adlayer of acac on Al-terminated θ-CuAl2(001), 1.46 nm² cell, acac: acetylacetonate / optB88-vdW//rev-vdW-DF2 (remark: not checked against measurements) / mean formation energy per adsorbate (0.7 per nm², against CH4(g), H2O(g) and H2(g)) 2.19 eV
an adlayer of (CH3)3CN on Al-terminated Al3Ta(110), 1.86 nm² cell / r2SCAN+rVV10//rev-vdW-DF2 (remark: not checked against measurements; the surface itself rearranges; at best metastable in rev-vdW-DF2; may be far too high, as forms that rebuild the surface were set aside) / mean formation energy per adsorbate (5.4 per nm², against CH4(g), NH3(g) and H2(g)) 4.36 eV
Al/Ni-terminated NiAl(110) bearing a Me-amd adlayer, 1.64 nm² cell, Me-amd: N,N'-dimethylacetamidinate / rev-vdW-DF2 (remark: not checked against measurements; a forced packing, past saturation) / mean formation energy per adsorbate (4.3 per nm², against CH4(g), NH3(g) and H2(g)) 4.02 eV
SiCl overlayer on Ru(0001), 1.02 nm² cell / RPBE//rev-vdW-DF2 / mean formation energy per adsorbate (10.8 per nm², against SiH4(g), HCl(g) and H2(g)) -1.33 eV
adsorbed layer of oxygen atoms on ScSi(010) (Sc/Si-terminated, unit cell with c < a < b), 1.16 nm² cell / r2SCAN+rVV10//rev-vdW-DF2 (remark: not checked against measurements; the surface itself rearranges; at best metastable in rev-vdW-DF2; the program warned about an electronic state; may be far too high, as forms that rebuild the surface were set aside) / mean formation energy per adsorbate (16.3 per nm², against O2(g)) -4.29 eV
layer of C* adatoms on Si-terminated TiSi(210) (axis convention b < c < a), 0.97 nm² cell / optB88-vdW//rev-vdW-DF2 (remark: not checked against measurements; the surface itself rearranges) / mean formation energy per adsorbate (4.1 per nm², against CH4(g) and H2(g)) 1.88 eV / mean formation energy per adsorbate (6.2 per nm², against CH4(g) and H2(g)) 1.92 eV / mean formation energy per adsorbate (8.2 per nm², against CH4(g) and H2(g)) 1.95 eV
an adlayer of atomic Cl on Al-terminated RuAl(100), 1.07 nm² cell / rev-vdW-DF2 (remark: not checked against measurements; at best metastable in rev-vdW-DF2; a forced packing, past saturation; lies above a mixture of thinner and denser layers in rev-vdW-DF2) / mean formation energy per adsorbate (13.0 per nm², against Cl2(g)) -1.52 eV
adlayer of MoCp on Mo/Si-terminated tetragonal MoSi2(110), 1.61 nm² cell / optB88-vdW//rev-vdW-DF2 (remark: not checked against measurements; lies above a mixture of thinner and denser layers in rev-vdW-DF2) / mean formation energy per adsorbate (1.2 per nm², against Mo(s), CH4(g) and H2(g)) 4.71 eV / mean formation energy per adsorbate (3.1 per nm², against Mo(s), CH4(g) and H2(g)) 4.89 eV
an adlayer of HCOO on Co(0001), 0.85 nm² cell / r2SCAN+rVV10//rev-vdW-DF2 (remark: not checked against measurements) / mean formation energy per adsorbate (1.2 per nm², against H2O(g), CH4(g) and H2(g)) 1.16 eV / mean formation energy per adsorbate (2.4 per nm², against H2O(g), CH4(g) and H2(g)) 1.14 eV / mean formation energy per adsorbate (3.5 per nm², against H2O(g), CH4(g) and H2(g)) 1.10 eV / mean formation energy per adsorbate (4.7 per nm², against H2O(g), CH4(g) and H2(g)) 1.07 eV / mean formation energy per adsorbate (5.9 per nm², against H2O(g), CH4(g) and H2(g)) 1.13 eV / mean formation energy per adsorbate (7.1 per nm², against H2O(g), CH4(g) and H2(g)) 1.17 eV
OH overlayer on Ir(211), 1.09 nm² cell / RPBE//rev-vdW-DF2 / mean formation energy per adsorbate (0.9 per nm², against H2O(g) and H2(g)) -0.29 eV / mean formation energy per adsorbate (3.7 per nm², against H2O(g) and H2(g)) -0.13 eV / mean formation energy per adsorbate (5.5 per nm², against H2O(g) and H2(g)) -0.08 eV / mean formation energy per adsorbate (12.8 per nm², against H2O(g) and H2(g)) 0.28 eV / mean formation energy per adsorbate (14.6 per nm², against H2O(g) and H2(g)) 0.42 eV / mean formation energy per adsorbate (16.4 per nm², against H2O(g) and H2(g)) 0.54 eV
adlayer of CHC on Si-terminated IrSi(011) (axes b < a < c), 1.57 nm² cell / rev-vdW-DF2 (remark: not checked against measurements; the surface itself rearranges; a forced packing, past saturation) / mean formation energy per adsorbate (12.7 per nm², against CH4(g) and H2(g)) 4.23 eV
adlayer of RhCp on Rh(211), 1.78 nm² cell / r2SCAN+rVV10//rev-vdW-DF2 (remark: not checked against measurements; lies above a mixture of thinner and denser layers in rev-vdW-DF2; the slab's lower magnetic state isn't used) / mean formation energy per adsorbate (3.9 per nm², against Rh(s), CH4(g) and H2(g)) 5.20 eV
layer of adsorbed N(CH₃)₂ on silicon-terminated TiSi₂ (111) with the C54 structure (Strukturbericht), 1.36 nm² cell / r2SCAN+rVV10//rev-vdW-DF2 (remark: not checked against measurements; the surface itself rearranges) / mean formation energy per adsorbate (5.9 per nm², against CH4(g), NH3(g) and H2(g)) 1.77 eV
CH₂CHCH₂ overlayer on Mo(111), 1.2 nm² cell / RPBE//rev-vdW-DF2 (remark: a forced packing, past saturation) / mean formation energy per adsorbate (6.7 per nm², against CH4(g) and H2(g)) 3.89 eV
adlayer of iPr-amd on Ni/Si-terminated NiSi(010) (axes b < a < c), 1.73 nm² cell, iPr-amd: N,N'-diisopropylacetamidinate / RPBE//rev-vdW-DF2 (remark: not checked against measurements) / mean formation energy per adsorbate (0.6 per nm², against CH4(g), NH3(g) and H2(g)) 7.78 eV / mean formation energy per adsorbate (1.2 per nm², against CH4(g), NH3(g) and H2(g)) 8.15 eV / mean formation energy per adsorbate (1.7 per nm², against CH4(g), NH3(g) and H2(g)) 8.61 eV
adlayer of Cp on Si-terminated HfSi(210) (axes b < c < a), 2.14 nm² cell / rev-vdW-DF2 (remark: not checked against measurements; a forced packing, past saturation) / mean formation energy per adsorbate (4.7 per nm², against CH4(g) and H2(g)) 5.57 eV
δ-Ni₂Si(100) (axes b < a < c), Ni-terminated, with an atomic C adlayer, 1.05 nm² cell / optB88-vdW//rev-vdW-DF2 (remark: not checked against measurements) / mean formation energy per adsorbate (1.0 per nm², against CH4(g) and H2(g)) 2.58 eV
an adlayer of atomic I on Hf/N-terminated HfN(100), 1.03 nm² cell / rev-vdW-DF2 (remark: not checked against measurements; the program warned about an electronic state) / mean formation energy per adsorbate (7.8 per nm², against I2(g)) -2.01 eV
Sc adatom overlayer on Al/Sc-terminated Al₃Sc(111), 1.16 nm² cell / optB88-vdW//rev-vdW-DF2 (remark: not checked against measurements; at best metastable in rev-vdW-DF2; lies above a mixture of thinner and denser layers in rev-vdW-DF2; the program warned about an electronic state) / mean formation energy per adsorbate (12.1 per nm², against Sc(s)) 0.19 eV
Ta overlayer of adatoms on Si-terminated TaSi₂(10-12), 1.53 nm² cell / r2SCAN+rVV10//rev-vdW-DF2 (remark: not checked against measurements) / mean formation energy per adsorbate (0.7 per nm², against Ta(s)) 0.87 eV
an adlayer of atomic H on Si-terminated ZrSi2(021) (axes c < a < b), 0.92 nm² cell / RPBE//rev-vdW-DF2 (remark: not checked against measurements) / mean formation energy per adsorbate (1.1 per nm², against H2(g)) -0.43 eV / mean formation energy per adsorbate (4.4 per nm², against H2(g)) -0.28 eV / mean formation energy per adsorbate (6.6 per nm², against H2(g)) -0.17 eV / mean formation energy per adsorbate (8.7 per nm², against H2(g)) -0.11 eV / mean formation energy per adsorbate (13.1 per nm², against H2(g)) -0.08 eV / mean formation energy per adsorbate (17.5 per nm², against H2(g)) -0.02 eV
an adlayer of atomic Cl on Cu(111), 0.9 nm² cell / r2SCAN+rVV10//rev-vdW-DF2 / mean formation energy per adsorbate (1.1 per nm², against Cl2(g)) -2.35 eV / mean formation energy per adsorbate (3.3 per nm², against Cl2(g)) -2.35 eV / mean formation energy per adsorbate (4.4 per nm², against Cl2(g)) -2.37 eV / mean formation energy per adsorbate (5.5 per nm², against Cl2(g)) -2.34 eV / mean formation energy per adsorbate (6.7 per nm², against Cl2(g)) -2.31 eV / mean formation energy per adsorbate (7.8 per nm², against Cl2(g)) -2.24 eV
adlayer of atomic I on Si-terminated MnP-type RhSi(011) (axes b < a < c), 1.58 nm² cell / rev-vdW-DF2 (remark: not checked against measurements) / mean formation energy per adsorbate (10.1 per nm², against I2(g)) -1.02 eV
Si adatom overlayer on Co/Si-terminated CoSi₂(110), 1.21 nm² cell / rev-vdW-DF2 (remark: not checked against measurements; lies above a mixture of thinner and denser layers in rev-vdW-DF2) / mean formation energy per adsorbate (2.5 per nm², against SiH4(g) and H2(g)) -0.27 eV / mean formation energy per adsorbate (4.9 per nm², against SiH4(g) and H2(g)) -0.30 eV / mean formation energy per adsorbate (7.4 per nm², against SiH4(g) and H2(g)) -0.29 eV / mean formation energy per adsorbate (9.9 per nm², against SiH4(g) and H2(g)) -0.31 eV